Simulation summary

Calculations on the CHF3 adsorption complex on clean Mo(110) (coverage 0.89 × 10¹⁴ cm⁻², molecular state) with r2SCAN+rVV10 yield a net atoms-in-molecules (Bader) charge on the adsorbate of -0.07 e and a work function shift upon adsorption of -0.16 eV.
With r2SCAN+rVV10, we obtain for Ti(OiPr)4 adsorbed on β-Si3N4(0001) with 6.0 F and 6.0 NH per nm² (coverage 0.67 × 10¹⁴ cm⁻², molecular state) a net atoms-in-molecules (Bader) charge on the adsorbate of 0.06 e and an E_vac(after adsorption) − E_vac(before adsorption) of -0.81 eV.